formula  system  theory  remark  result
F-terminated TiN(111) (a full F monolayer on the sites of the next N layer)  reaction F* + Hf(NMe2)4 → NMe2* + HfF(NMe2)3 (Hf(NMe2)4 = tetrakis(dimethylamido)hafnium), at a gas pressure of 10 Pa, in a 0.93 nm² simulation cell  transition-state theory on optB88-vdW//r²SCAN+rVV10  r2SCAN+rVV10 missed its lab check on sticking probabilities; crowded by its periodic images; the saddle may be that of another motion  Arrhenius activation energy of the reaction from the adsorbed state (250 °C) 1.74 eV; log10 of the rate constant of the reaction from the adsorbed state in s⁻¹ (250 °C) -6.1; log10 of the reaction probability per collision (250 °C) -18.0
a-HfO<sub>2</sub> with an OH site density of 6.7 sites/nm²  inhibitor layer of 1-octanethiol (bound by OctSH + OH* → C8H17S* + H2O), lateral cell area: 1.19 nm²  rev-vdW-DF2//r²SCAN+rVV10  r2SCAN+rVV10 missed its lab check on layers' densities and losses; one patch of a glass that a learned potential made  reaction energy per added molecule (from 0 to 0.8 per nm²) -0.44 eV
clean W(110)  reaction HfCl4 → HfCl3* + Cl* at a full inhibitor layer of phenylphosphonic acid (bound by PhPO3H2 → PC6H6O3* + ½ H2; 2.0 per nm²), less one molecule per cell,, at a gas pressure of 10 Pa, in a 1.48 nm² simulation cell  transition-state theory on r²SCAN+rVV10  not checked against measurements; other bonds change too; with estimated vibrations  log10 of the net rate per site in s⁻¹, ignoring competing reactions (150 °C) 4.2; log10 of the net rate per site in s⁻¹, ignoring competing reactions (250 °C) 4.1; log10 of the net rate per site in s⁻¹, ignoring competing reactions (350 °C) 3.9